Calculated properties

When tetragonal K2Li4Te3 [P4/nmm] is calculated with DFT (r2SCAN), the r2SCAN high-frequency relative permittivity is 4.23.
We ran DFT (r2SCAN) on imiterite (Ag2HgS2) [P21/c] and found that its r2SCAN high-frequency relative permittivity is 9.24.
When LiPO3 [C2221] is calculated with DFT (r2SCAN), the r2SCAN high-frequency relative permittivity is 2.29.
When tetragonal Ba2MgF6 [I4/mmm] is calculated with DFT (r2SCAN), the r2SCAN high-frequency relative permittivity is 2.40.
When cubic Hg2Zn2OF6 [Fd-3m] is calculated with DFT (r2SCAN), the r2SCAN high-frequency relative permittivity is 3.43.
We ran DFT (r2SCAN) on SnWO4 [C2] and found that its r2SCAN high-frequency relative permittivity is 5.14.
When tetragonal BaPtF4 [I4/mcm] is calculated with DFT (r2SCAN), the r2SCAN high-frequency relative permittivity is 2.67.
When orthorhombic LuMgScSe4 [Imma] is calculated with DFT (r2SCAN), the r2SCAN high-frequency relative permittivity is 6.13.
When cubic Tl3NbS4 [I-43m] is calculated with DFT (r2SCAN), the r2SCAN high-frequency relative permittivity is 6.72.
When monoclinic Ca5SnBr6 [C2/m] is calculated with DFT (r2SCAN), the r2SCAN high-frequency relative permittivity is 4.40.
We ran DFT (r2SCAN) on monoclinic magnesium pyrosulfate [C2] and found that its r2SCAN high-frequency relative permittivity is 2.14.
When RhOF [P42/m] is calculated with DFT (r2SCAN), the r2SCAN high-frequency relative permittivity is 9.47.
When trigonal Pb3Al3SbSi2O14 [P321] is calculated with DFT (r2SCAN), the r2SCAN high-frequency relative permittivity is 3.74.
When orthorhombic As2Se2S [Cmc2_1] is calculated with DFT (r2SCAN), the r2SCAN high-frequency relative permittivity is 9.36.
When Cs2LiScI6 [Fm-3m] is calculated with DFT (r2SCAN), the r2SCAN high-frequency relative permittivity is 4.00.
We ran DFT (r2SCAN) on Ta2O5 [I-4m2] and found that its r2SCAN high-frequency relative permittivity is 4.68. In experiments on Ta2O5 (phase not stated), the electronic permittivity is 4.84 (from refractive index squared).